Computed values

crystal; symmetry; case; measured; functional; remark; result
β-bismuth monoiodide; C2/m; neutral V(Bi) center (5-fold site), 24-site supercell, μ_Bi at the Bi-rich limit; -; PBE+D3(BJ); doubtful; energy of formation 1.1 eV
MgGa2GeN4; I-4; neutral V(Ge) center, relative to the pure elements, supercell of 40 atoms; -; DFT (PBEsol); -; energy of formation 9.1 eV
K2ZnS2O6; R-3m; -; -; DFT (PBE); -; E_form -1.5 eV per atom
Cd2ZnSe2Te; Cm; neutral V(Se) center (next to 1 Cd and 3 Zn), 36-atom host supercell; -; DFT (PBEsol); -; "average outward relaxation of the first-neighbor shell around the defect 0.042 Å; largest displacement of a host atom 1.124 Å"
ordered Cd0.25Zn0.75O; P-4m2; neutral Zn(i) center, relative to the pure elements, supercell of 32 atoms; -; DFT (PBE); doubtful; energy of formation 2.1 eV
PtPb; -; (10-10) film, about 11 Å thick; -; rVV10; -; workfunction 4.2 eV
ZrTa4C5; Immm; (010) surface, 4.5 Å thick film; -; PET-OMAD-S (machine-learned potential); -; surface energy γ 1.8 J/m2
LaAgO2; R-3m; (11-20) surface, 5.8 Å film; -; HSE06@PBE; -; CBM depth below vacuum 1.6 eV
TiTaO4; I4_1md; (110) surface, 9.5 Å thick film; -; DFT (PBE); -; maximum local spin moment 0.655 μ_B
HfZrO4; P-4m2; neutral Zr vacancy, 24-atom cell; -; DFT (PBEsol); -; total magnetization of the cell 4 μ_B
W2SSe3; C2/m; sheet, 1 layer; -; r2SCAN+D3(BJ); doubtful; CBM depth below vacuum 3.5 eV
ScAl3O6; R3; -; -; DFT (PBEsol); -; E_form -3.2 eV per atom
Zr2Ag; -; (001)-oriented slab, slab thickness of about 12 Å; -; r2SCAN meta-GGA; -; electronic density of states near the Fermi level (within about 0.2 eV) 1.232 states/eV per atom
LaBa2TaO6; C2/m; (010) surface, 12.1 Å thick film; -; DFT (PBEsol); -; CBM depth below vacuum 2.5 eV
TiNI; -; O substituting for N in a sheet, 1 in 8; -; DFT-LDA; doubtful; workfunction 5.0 eV
wurtzite InN; P63mc; (10-10) surface, 12.3 Å film; bulk InN (wurtzite, P63mc): band gap = 0.7 eV (298 K, approximate); DFT (PBE); -; computed smallest valence-to-conduction band gap at the same k-point 0.255 eV